DFT-HSE06 gives Si substituting for As in MgNi2AsO6 (R3) (1 in 4) (remark: doubtful: the cells may differ in a second way, such as a distortion that only some of them made, so their differences needn't come from the stated change) a density of states within about 0.4 eV of the Fermi level of 0.000 states/eV per atom.